Calculated properties

At the HISS level, N vacancy close to the Si(001)/Si3N4 interface (2.1 Å into the amorphous Si3N4 from interface 1) (remark: one site in one model; shallow levels aren't counted; a lower state of another sort isn't counted) shows a stable charge with the Fermi level at the VBM of Si of 1 e and a stable charge with the Fermi level at the CBM of Si of 0.00 e.

According to r²SCAN with a full core hole, a random O atom in amorphous Ga-Zn-O with Ga:Zn = 1:1 (defect-free) (remark: such values missed their lab check; a learned potential made the glass) has an onset of the O K-edge absorption (where the cross-section reaches 0.25 Mb, with 1 eV broadening, calibrated to ZnO's measured peak, mean over 64 sites) of 532.47 eV, an onset of the O K-edge absorption (where the cross-section reaches 0.25 Mb, with 1 eV broadening, calibrated to ZnO's measured peak, lowest of 64 sites) of 531.66 eV, an onset of the O K-edge absorption (where the cross-section reaches 0.25 Mb, with 1 eV broadening, calibrated to ZnO's measured peak, highest of 64 sites) of 533.22 eV, a scatter (1σ) of the onset of the O K-edge absorption (over 64 sites) of 0.34 eV, an onset of the O K-edge absorption (where the cross-section reaches 0.25 Mb, with 1 eV broadening, calibrated to ZnO's measured peak, mean over the 27 sites where it's bonded to 2 Ga and 1 Zn) of 532.55 eV and an onset of the O K-edge absorption (where the cross-section reaches 0.25 Mb, with 1 eV broadening, calibrated to ZnO's measured peak, mean over the 5 sites where it's bonded to 2 Ga and 2 Zn) of 532.63 eV.

At the HSE06 on r²SCAN+rVV10 geometries level, centrosymmetric orthorhombic (Pbcn) HfO2 with Sc dopants on 6.25% of the metal sites and dopant-compensating vacancies on 1.56% of the O sites (clamped to the polar phase's (001) plane at 0% biaxial strain, in its own lowest orientation, one quasi-random Hf30Sc2O63 cell) (remark: not checked against measurements) shows an energy relative to the polar Pca21 film of 27.0 meV per formula unit.

At the DD-PBE0 on HSE06 geometries level, a pair made of a vanadium atom occupying a Si lattice site and a Mg atom occupying a Si lattice site in 4H-silicon carbide (4H polytype, charge +1, spin 1, on the hexagonal site of Si and the quasi-cubic site of Si, about Cs symmetry, nucleus: C with 3 Si at 1.84 to 1.86 Å and 1 Mg at 2.13 Å, with the most spin, mean of 2 alike) shows an isotropic ¹³C hyperfine coupling a of 15.1 MHz, an axial ¹³C hyperfine coupling b (A∥ = a + 2b) of 19.9 MHz and a net spin on the atom (in its Voronoi cell) of 0.419 electrons.

According to r²SCAN on r²SCAN+rVV10 geometries, an N atom (in C6H18N3Ti; bonded to 2 C and Ti) of the adsorbed product of the step O-H* + Ti(NMe2)4 → O-Ti(NMe2)3* + HNMe2 on hydroxylated monoclinic ZrO2(-111), with 4.5 bridging OH per nm² (coverage 0.75 per nm²) (remark: the product may have lower forms) has a Bader charge of N (ground state) of -1.23 e, a Bader charge of N (with the core hole, counting its charge) of -1.19 e and an adsorbate's gain of Bader electrons with the core hole (which overstates the charge transfer) of 0.25.

At the PBE0-D3(BJ)/SMD//B3LYP-D4 level, the aqueous oxidation of the Si-Si bond of SiH2-Si on an edge of a ten-atom cage cut from silicon and capped with H, as on a (100) face (a cluster model of silicon) by ClO⁻ (3 further explicit waters, etchant at 1 mol/L, multistep oxidation) (remark: this method missed its lab check; the change with temperature is unreliable; only the oxidant's O transfer was searched, and its Cl transfer may be much faster) shows a log10 of the Eyring rate per bond in s⁻¹ (80 °C, 1 mol/L of etchant) of 3.5.

According to DFT-HSE06, gallium vacancy near the heterointerface of pseudomorphic Al0.25Ga0.75N grown on GaN(0001) (4.2 Å into the GaN from interface 2, the N face, (000-1), of GaN against Al0.25Ga0.75N, at a site bonded to 4 N) (remark: one site in one model; the defect moves or rebonds away from this site; includes a wider rearrangement of the stack; this method missed its lab check) has a transition level above valence band of Al0.25Ga0.75N (+3/0) of 1.03 eV and a transition level below conduction band of Al0.25Ga0.75N (+3/0) of 2.69 eV.

According to binary-encounter-Bethe (BEB) theory on G0W0 levels//ωB97X-D3(BJ), gaseous NbI2 (name: niobium diiodide) (remark: not checked against measurements) has an electron-impact ionization rate coefficient (Maxwellian electrons, kT = 2 eV) of 1.2e-15 m³/s, an electron-impact ionization rate coefficient (Maxwellian electrons, kT = 3 eV) of 7.7e-15 m³/s, an electron-impact ionization rate coefficient (Maxwellian electrons, kT = 5 eV) of 4e-14 m³/s and an electron-impact ionization rate coefficient (Maxwellian electrons, kT = 10 eV) of 1.6e-13 m³/s.

At the PBEsol ΔSCF on HSE06 geometries level, a Ga atom (bonded to 3 N at 1.95 to 1.97 Å and 1 O at 1.96 Å; 5.3 Å from the defect's centre; 0.8 Å into the GaN from the interface at the Ga face (0001) of GaN) at a Ga vacancy (charge 0; spin moment 3 μB; 6.1 Å into the GaN from the interface at the Ga face (0001) of GaN) in a stack of Al2O3 on GaN(0001) (remark: atoms' shifts narrowly missed their lab check; one small model of the interface; the glass has partly ordered; the mean of any spin-split line) shows a core-level Ga 2p binding-energy shift (relative to the mean line inside the GaN without the defect) of 0.30 eV.

At the r²SCAN+rVV10 level, a Cl atom (bonded to 3 Pt of the surface) of the adsorbed product of the step AlCl3 → AlCl2* + Cl* on bare Pt(111) slab (coverage 0.94 per nm²) (remark: the program warned about the relaxation's electronic state; the product may have lower forms) shows a shortest bond length Cl-Pt (to the surface) of 2.43 Å, a longest bond length Cl-Pt (to the surface) of 2.48 Å and a height above the adsorbate-free surface's top heavy atom of 1.7 Å.

According to r²SCAN on r²SCAN+rVV10 geometries, a surface Hf atom (bonded to 6 O, and to O of the adsorbate; 1.9 Å below the adsorbate-free surface's top heavy atom) beside intact adsorbed HCOOH on hydroxyl-terminated monoclinic HfO2 (-111) (terminal OH: 2.3 nm⁻², bridging OH: 2.3 nm⁻², H2O: 2.3 nm⁻²) (coverage 0.76 per nm²) (remark: at best metastable, as a reacted form is lower) has a Bader charge of Hf (ground state) of 2.69 e and a Bader charge of Hf (with the core hole, counting its charge) of 2.84 e.

At the harmonic transition-state theory on RPBE//rev-vdW-DF2 level, the reaction CH3NCH* → CH2NCH* + H* on Si-terminated IrSi(011) (axes b < a < c) precovered with 7.6 Si per nm² (1.57 nm² cell) (remark: the surface itself rearranges) shows a log10 of the forward rate constant in s⁻¹ (200 °C) of 0.8, a log10 of the forward rate constant in s⁻¹ (300 °C) of 2.8, a log10 of the forward rate constant in s⁻¹ (400 °C) of 4.1 and a log10 of the backward rate constant in s⁻¹ (300 °C, per site at unit coverages) of 5.8.

At the DFT-HSE06 level, S on N's site next to a vacancy of Al in wurtzite AlN (P63mc) (net spin 2 μB at charge 0 and 1 μB at charge -1, in a metastable form at charge -1) shows a mass-weighted displacement ΔQ between the charge states (0/-1) of 1.23 amu^½ Å and a largest displacement of an atom between the charge states (0/-1) of 0.12 Å.

According to DFT-r2SCAN, a germanium vacancy close to the interface between SiO2 and Si0.75Ge0.25(110) strained to the Si lattice constant (6.8 Å into the Si0.75Ge0.25 from interface 1, at a site bonded to 1 Ge + 3 Si, Fermi level at the VBM of Si0.75Ge0.25, against Ge) (remark: one site in one model; the defect moves or rebonds away from this site; not checked against measurements) has a formation energy (charge -3) of 5.18 eV.

According to HSE06 on r²SCAN geometries, an O atom (bonded to 1 Ga and 3 Zn; 3.00 Å from the defect) at an O vacancy holding one H (charge -1; as H on metal; the missing O was bonded to 2 In and 1 Zn; nearest metals In at 1.8 Å, In at 1.9 Å, Zn at 2.2 Å, Ga at 3.3 Å and Zn at 3.5 Å) in a-InGaZnO4 (cooling rate 3 K/ps) (remark: such values missed their lab check; a learned potential made the glass; it may ionize in a larger cell; metals trap two of the electrons, and in HSE06 such forms are almost never as stable as charge +1) has a quadrupole coupling C_Q of ¹⁷O of -3.22 MHz.

At the DFT-HSE06 level, a pair made of a Zr atom occupying a Si lattice site and a Hf atom occupying a Si lattice site in alpha-quartz silicon dioxide (charge -1, spin 1/2, about C1 symmetry, nucleus: O with 1 Si at 1.59 Å and 1 Hf at 1.95 Å, 4.65 Å from the atom with the most spin) (remark: a lower, rearranged state exists) shows a net p spin on the atom (in its PAW sphere) of 0.012 electrons.

At the harmonic transition-state theory on rev-vdW-DF2 level, the reaction CH2CCHCCH* → CH2CCH* + CHC* on Al-terminated NiAl(100) (remark: this method missed its lab check on barriers) shows a log10 of the forward rate constant in s⁻¹ (200 °C) of -0.8, a log10 of the forward rate constant in s⁻¹ (300 °C) of 1.7, a log10 of the forward rate constant in s⁻¹ (400 °C) of 3.4, a log10 of the backward rate constant in s⁻¹ (300 °C, per site at unit coverages) of -0.6 and a log10 of the reaction probability per collision from the gas (300 °C) of 0.0.

At the DFT-r2SCAN level, a pair made of an O monovacancy and a Mg atom occupying a Hf lattice site in HZO (Pc, No. 7) (an ordered alloy, in its lowest form at each charge) (remark: the supercell may bias an open shell's anisotropy; not checked against measurements) shows a slope of the formation energy with tensile biaxial strain in the (001) plane (charge -1, Fermi level at the valence band top) of 31 meV/% and a slope of the formation energy with tensile strain under uniaxial stress along [100] (charge -1, Fermi level at the valence band top) of 43 meV/%.

At the r²SCAN-D4/SMD//B3LYP-D4 level, the wet-chemical step in which aqueous HF2⁻ breaks the Si-Br bond on post-halogen-etch silicon (modeled as the cluster Si(SiH3)3-Br) (no further explicit waters, etchant at 1 mol/L, associative path) (remark: this method missed its lab check; no saddle was found, so a constrained structure stands in for it; with so few waters the separated reactants lie too high, so the etchant seems too reactive) shows a Gibbs energy of the first transition state relative to the separated reactants (Si-F forms and H transfer, 25 °C) of 21.4 kJ/mol and a Gibbs energy of the second transition state relative to the separated reactants (Si-Br breaks, 25 °C) of -22.7 kJ/mol.

According to r²SCAN+rVV10//rev-vdW-DF2, the reaction SiH2I2* → SiH2I* + I* on Si-terminated NbSi2(10-12) precovered with 6.5 Br per nm² (1.53 nm² cell) (remark: the same calculation in rev-vdW-DF2 missed its lab check on clean surfaces' barriers; the surface itself rearranges; the layer rearranges into a higher form than its reference, and a lower one may exist; the barrier may be too low, as DFT didn't follow the whole path; it binds differently on the clean surface) has an energy of the transition state less that on the clean surface, both relative to the gas of 2.93 eV.

According to harmonic transition-state theory on RPBE//rev-vdW-DF2, the reaction BH3* → BH2* + H* on Mo(110) precovered with 2.3 (Cp) per nm² (1.75 nm² cell) (remark: the barrier may be too high, as the path starts above the reactants' lowest state; any barrier to entering the layer is left out) has a log10 of the reaction probability per collision from the gas (300 °C, if the layer doesn't block it) of 0.0.

According to rev-vdW-DF2, an ordered monolayer of the thiol C6HF5S (R-SH → RS* + ½ H2, R = pentafluorophenyl) on adsorbate-free Al(111) surface (3.63 molecules per nm², 2 per cell) (remark: not checked against measurements; a thicker slab binds a little more weakly) has a reaction energy per molecule (from the uncoated surface and the gas, negative if favourable) of -1.43 eV and a reaction energy per area (from the uncoated surface and the gas, negative if favourable) of -5.2 eV/nm².

At the r²SCAN-D4//ωB97X-D3(BJ) level, an intermediate of the gas-phase protolysis Ru(C2H5)Cp(CO)2 + CH3OH → Ru(CH3O)Cp(CO)2 + C2H6 (singlet, in which the incoming O or N is bound to a CO's carbon) (remark: not checked against measurements) shows an enthalpy at 298 K relative to the separated reactants of 47.3 kJ/mol.

According to HISS, an O monovacancy near the interface of ZnO(11-20) capped with amorphous Al2O3 (4.2 Å into the amorphous Al2O3 from interface 1, at a site bonded to 3 Al) (remark: one site in one model; shallow levels aren't counted; a lower structure may be missing) has a stable charge across the gap of ZnO of 2 e.